When C on O's site with added H near the interface of amorphous SiO2 on amorphous InGaZnO4 (model 2) (3.4 Å into the amorphous InGaZnO4 from interface 2) is calculated with r²SCAN (remark: one site in one model; includes a wider rearrangement of the stack; an unsure charge correction; its depth differs with its charge; the passivant doesn't stay bonded at the defect; not checked against measurements), the binding energy of H relative to interstitial H at 5.0 Å into the amorphous InGaZnO4, positive for bound, EF at the a-InGaZnO4 VBM is 0.04 eV and the Eb (positive if bound) vs. interstitial H 5.0 Å into amorphous InGaZnO4, EF at mid-gap of amorphous InGaZnO4 is 0.04 eV.